First-principles data

* Zn_i at the a-SiO₂/a-InGaZnO₄ interface (model no. 2), on the a-SiO₂ side, 0.7 Å from interface 1, bonds to O: 4 at charge +2, 4 at charge 0: TASK (remark: one site in one model; shallow levels aren't counted; includes a wider rearrangement of the stack) stable charge state at the VBM of amorphous InGaZnO₄ 2 e, thermodynamically stable charge state for EF at the a-InGaZnO₄ CBM 0.00 e
* substitutional C on an O site with added H near the amorphous Al₂O₃/amorphous InGaZnO₄ interface, 1.2 Å into the a-InGaZnO₄ from interface 1: DFT-HSE06 (remark: one site in one model; shallow levels aren't counted; the passivant doesn't stay bonded at the defect; includes a wider rearrangement of the stack; its depth differs with its charge) stable charge state at the VBM of amorphous InGaZnO₄ 7 e, thermodynamically stable charge state for EF at the a-InGaZnO₄ CBM 5 e